Task: estimate the HSE06 hybrid DFT result for interstitial Pt diffusion in hexagonal La2O3 (path: the lowest for long-range travel within one plane, charge +2) (remark: a rival form or path lies close; not checked against measurements).
Answer: ΔV_m (> 0 if the migration barrier rises under compression) 2.1 Å^3, rate of change of the diffusion barrier with equibiaxial tensile strain in the (001) plane 14 meV/%, lowest (signed) strain coefficient of the migration energy among orientations, under uniaxial tension along [100] -30 meV/% and max. dE_m/dε over orientations (uniaxial stress ∥ [100], tensile ε > 0) 53 meV/%

Q: What does r2SCAN meta-GGA give for S migration by the interstitial mechanism in rutile SnO2 (P42/mnm) (path: the lowest for long-range travel along one line, charge +2) (remark: a rival form or path lies close; not checked against measurements)?
A: The ΔV_m (> 0 if the migration barrier rises under compression) is -3.6 Å^3, the rate of change of the diffusion barrier with equibiaxial tensile strain in the (001) plane is -14 meV/%, the lowest (signed) strain coefficient of the migration energy among orientations, under uniaxial tension along [100] is -50 meV/% and the max. dE_m/dε over orientations (uniaxial stress ∥ [100], tensile ε > 0) is 44 meV/%.

Task: estimate the r2SCAN meta-GGA result for diffusion of Al-site Sn via Al vacancies in zinc-blende AlAs (F-43m, no. 216) (path: the lowest for long-range travel, charge -2) (remark: a rival form or path lies close; not checked against measurements).
Answer: ΔV_m (> 0 if the migration barrier rises under compression) -1.9 Å^3, strain derivative of the migration barrier for biaxial strain in the (001) plane (tensile positive), minimum over orientations -62 meV/%, highest slope of migration energy vs. tensile biaxial strain in the (001) plane among hop orientations 107 meV/%, lowest (signed) strain coefficient of the migration energy among orientations, under uniaxial tension along [110] -33 meV/% and max. dE_m/dε over orientations (uniaxial stress ∥ [110], tensile ε > 0) 70 meV/%

Task: estimate the DD-r2SCAN result for interstitial As diffusion in orthorhombic Si2N2O (Cmc21, no. 36) (path: the lowest for long-range travel along one line, charge +1) (remark: a change of spin could lower the barrier; a rival form or path lies close; not checked against measurements).
Answer: ΔV_m (> 0 if the migration barrier rises under compression) -0.3 Å^3, rate of change of the diffusion barrier with equibiaxial tensile strain in the (001) plane -52 meV/% and strain coefficient of the migration energy under uniaxial tension along [100] -47 meV/%